Calculated properties

one-shot HSE06 on r2SCAN+rVV10 orbitals and geometries predicts that a free-standing (111) film of 5 cation layers cut from cubic P-43m HfO2 (with 2 × (O replaced by 2 F) on each face per 44 Å² cell) (remark: not checked against measurements; the film left that phase as it relaxed, and what it became depends on the search; the bare film was held to its symmetry) has a ΔE per O → 2 F exchange vs. the bare slab (HF in, H2O out, negative if favorable) of -2.372 eV.